Simulation summary

- a-SiO2/(Ti,Mg)Ox/a-HfO2 (Ti:Mg = 75:25 in the interlayer): r²SCAN (remark: a learned potential made the glass) threshold shift -0.209 V, added thickness 2.21 Å, energy per cation from its crystalline oxide 0.119 eV
- manganese iron silicide (Mn3FeSi4) (R3), (11-20) slab: r²SCAN surface energy 1.78 J/m2
- BiInO3(100) deposited on Sb2Se3(100): r2SCAN+rVV10 work of separation 0.566 J/m², shortest distance across 2.09 Å, interface dipole 0.0786 eV
- cubic CsPbBr3(110) on a ZnCr2O4(110) substrate, fit 2: r2SCAN+rVV10 with HSE06 band edges valence offset (film less substrate) 1.52 eV, conduction offset (film less substrate) -1.71 eV